When Rb3AuO (space group P63/mmc) is calculated with r²SCAN+rVV10, the formation energy is -0.8 eV per atom. When LiGaF3 (space group P-31m) is calculated with r²SCAN, the formation energy is -2.8 eV per atom. When LiSn2Se3 (space group Immm) is calculated with r²SCAN+rVV10, the formation energy is -0.7 eV per atom. When LuPdZn (space group P-62m) is calculated with GGA-PBE, the formation energy is -0.7 eV per atom. We ran r²SCAN+rVV10 on TlGa2VSe6 (space group P1) and found that its formation energy is -0.6 eV per atom. We ran r²SCAN on Li3MgB4 (space group P-6m2) and found that its formation energy is -0.2 eV per atom. When K2Ti2O5 (space group C2/m) is calculated with r²SCAN+rVV10, the formation energy is -2.9 eV per atom. We ran r²SCAN+rVV10 on NaBr2Cl (space group P4/mmm) and found that its formation energy is -1.0 eV per atom. We ran r²SCAN on Pt4PbSb7 (space group R3) and found that its formation energy is -0.5 eV per atom. We ran r²SCAN+rVV10 on Rb2PbSb4Te8 (space group P2/m) and found that its formation energy is -0.4 eV per atom. When Ti3Ni16Ru4P6 (space group C2) is calculated with r²SCAN, the formation energy is -0.6 eV per atom. When Sr3HfCu2Sb4 (space group I-42d) is calculated with r²SCAN, the formation energy is -0.6 eV per atom.